Calculated properties

compound; space group; method; remark; energy of mixing from RbNa2F3 and RbK2F3 in the Immm structure [meV/atom]
NaK3Rb2F6; C2; DFT-PBEsol; doubtful: the cell and its end members may not have kept one structure; 12.11
Na3KRb2F6; C2; r2SCAN+D3(BJ); doubtful: it includes the strain energy of another functional's geometry; 17.08